DFT results

At the r2SCAN+D3(BJ)-ATM level, Te_Sb (4-fold site) in β-SbO2 in No. 15 (substituted fraction x = 1/12) (remark: doubtful: it includes the strain energy of another functional's geometry) shows a ΔE_sub of 2.91 eV. At the PW91 level, Ga_Al (11-fold site) in trigonal Pt2Al3 in No. 164 (substituted fraction x = 1/18) (remark: doubtful: it includes the strain energy of another functional's geometry) shows a ΔE_sub of 0.72 eV.